Sr₂Zn₃O₅ (Immm), (1 1 2) surface
functional: DFT (r2SCAN)
surface energy σ: 1.00 J/m^2

Sr2BiScO6 (P21/c), (010) surface
functional: DFT (r2SCAN)
surface energy σ: 1.29 J/m^2

HfAu (P4/mmm), (1 1 2) surface
functional: DFT (r2SCAN)
surface energy σ: 1.61 J/m^2

rutile germanium dioxide, (2 1 0) surface
functional: r²SCAN+rVV10
surface energy σ: 1.70 J/m^2

VW₂B₄ (Immm), (1 1 2) surface
functional: DFT (r2SCAN)
surface energy σ: 2.29 J/m^2

Ba7Al4Ge9 (Fmm2), (130) surface
functional: DFT (r2SCAN)
surface energy σ: 0.65 J/m^2

Ta2V3Ge (P63/mmc), (10-13) surface
functional: DFT (r2SCAN)
surface energy σ: 2.70 J/m^2

La3Al2O7 (I4/mmm), (102) surface
functional: DFT (r2SCAN)
surface energy σ: 1.34 J/m^2

Ba₅Te₃I₃ (C2/m), (0 1 0) surface
functional: DFT (r2SCAN)
surface energy σ: 0.24 J/m^2

Ag₂HgSI₂ (Cmc2₁), (1 0 0) surface
functional: r²SCAN+rVV10
surface energy σ: 0.23 J/m^2

InSb2Te (P4/mmm), (310) surface
functional: r²SCAN+rVV10
surface energy σ: 0.47 J/m^2

RuTeSe (P2₁3), (2 0 1) surface
functional: r²SCAN+rVV10
surface energy σ: 1.49 J/m^2

Ti₆N (P3̄1m), (0001) surface
functional: DFT (r2SCAN)
surface energy σ: 2.43 J/m^2

Sc₃PtCu₂ (P3̄m1), (101̄0) surface
functional: DFT (r2SCAN)
surface energy σ: 1.47 J/m^2

SrAg₂Bi₂ (P4/nmm), (1 0 2) surface
functional: DFT (r2SCAN)
surface energy σ: 0.51 J/m^2

Pd₃Te₂ (Cmcm), (1 3 0) surface
functional: r²SCAN+rVV10
surface energy σ: 0.77 J/m^2